α-cristobalite SiO₂(101) surface with a single-silanol density of 4.9 nm⁻², reaction O-HfCl3* + H2O → O-HfCl2(OH)* + HCl (co-reactant's ligand exchange; following O-H* + HfCl4 → O-HfCl3* + HCl; the grafted Hf is bonded to one O and one OH of the surface), A = 1.63 nm² per surface cell; transition-state theory on ωB97M-V//r²SCAN+rVV10 (remark: r2SCAN+rVV10 missed its lab check on barriers; the products lie above the transition state); log10 r (r in s⁻¹ per free site), from the gas phase at 1 Torr and 200 °C: 2.9; log10 r (r in s⁻¹ per free site), from the gas phase at 1 Torr and 300 °C: 3.0; log10 r (r in s⁻¹ per free site), from the gas phase at 1 Torr and 400 °C: 3.0; lg(k/s⁻¹), adsorbed state → TS, at 100 °C: 1.1; lg(k/s⁻¹), adsorbed state → TS, at 200 °C: 3.8; lg(k/s⁻¹), adsorbed state → TS, at 300 °C: 5.6
Si(111) covered by 1 ML H (one per top Si atom), etch step (*Si)SiCl3 + Cl2(g) → *SiCl + SiCl4(g) (Cl2 breaking the last Si-Si back bond), surface area of 1.15 nm² per cell; transition-state theory on r²SCAN+rVV10 (remark: this method missed its lab check on barriers; a lower path may exist); log10 r (r in s⁻¹ per free site) from the gas phase at 1 Torr, 25 °C: -13.0; log10 r (r in s⁻¹ per free site) from the gas phase at 1 Torr, 250 °C: -6.4; log10 r (r in s⁻¹ per free site) from the gas phase at 1 Torr, 600 °C: -2.8; log10 of the rate coefficient in s⁻¹ for crossing the activation barrier from the adsorbed state, 25 °C: -7.1; log10 of the rate coefficient in s⁻¹ for crossing the activation barrier from the adsorbed state, 250 °C: 1.1; log10 of the rate coefficient in s⁻¹ for crossing the activation barrier from the adsorbed state, 600 °C: 5.5